| Crystal | Space group | Method | Density of states N(E) averaged over approximately EF ± 0.2 eV [states/eV per atom] | Largest local magnetic moment (spin contribution) [μB] | Maximum on-site orbital magnetic moment (absolute value) [μB] |
|---|---|---|---|---|---|
| GdCoPbSi₂ | Aem2, #39 | PBEsol+U+SOC | 0.409 | 6.867 | 0.004 |